DFT results

Compound	Space group	Functional	Result
CuIrCo2Hf4	R-3m, no. 166	r²SCAN	states at the Fermi level 0.37 per eV per atom
PtPdNiHf	Pmmm, no. 47	r²SCAN	elastic constant (C11) 330 GPa; elastic constant (C12) 171 GPa; elastic constant (C13) 151 GPa; elastic constant (C22) 324 GPa; elastic constant (C23) 160 GPa; elastic constant (C33) 310 GPa